[r2SCAN] BaPdAgGe₂ (#119): E_form = -0.5 eV atom⁻¹
[r2SCAN] SrCa₂SnH₂ (#63), 119Sn Mössbauer spectrum: δ(Sn) relative to CaSnO₃ or SnO₂ = 1.77 mm/s, quadrupole splitting (QS) at the Sn site = 0.69 mm/s, electric field gradient (EFG) Vzz at tin nuclei = -8.03 ×10²¹ V/m², Sn quadrupolar asymmetry parameter ηQ = 0.43